DFT results

With PBEsol on HSE06 geometries, we obtain for Ag on Si's site in diamond cubic Si [Fd-3m] (charge 0, spin 1/2, about Cs symmetry, nucleus: Si with 4 Si at 2.35 to 2.37 Å, 2.35 Å from the atom with the most spin, mean of 2 alike) (remark: not the lowest state that a search found; not HSE06's ground state; may be spin-contaminated; sensitive to the k-mesh) a Voronoi spin population of the atom of -0.008 electrons.